Formula	Symmetry	System	Functional	Remark	Single stable charge state of the dopant [e]
aluminum antimonide	-	indium at the aluminum position	HSE06	-	0.00
indium arsenide	-	gallium at the indium position	DD-RSH-CAM	this method missed its lab check	0.00
Cu2O	Pn-3m	Na on Cu's site	HSE06	-	0.00
monoclinic arsenic telluride	-	sulfur at the tellurium position, Wyckoff letter i, multiplicity 4, bonded to 3 As, mean bond length 2.82 Å	DD-RSH-CAM	a further charge may be stable; this method missed its lab check	0.00
ordered Sc₀.₁₂₅Al₀.₈₇₅N	Cm, monoclinic	boron at the scandium position, alloy with an ordered atomic arrangement	r2SCAN with HSE06 band edges	a further charge may be stable	0.00
CuAu-ordered Ga₀.₅Al₀.₅As	-	bismuth at the arsenic position, alloy with an ordered atomic arrangement	DD-RSH-CAM	a further charge may be stable	0.00
silicon	-	substitutional tin impurity	DD-RSH-CAM	-	0.00
2H-molybdenum ditelluride	-	tungsten at the molybdenum position	DD-RSH-CAM	a further charge may be stable	0.00